scheelite-type WBaO4, neutral vacancy on the O sublattice by r²SCAN+U with the RPA's correction -> energy to create a vacancy of the most electronegative constituent (RPA-corrected) 5.37 eV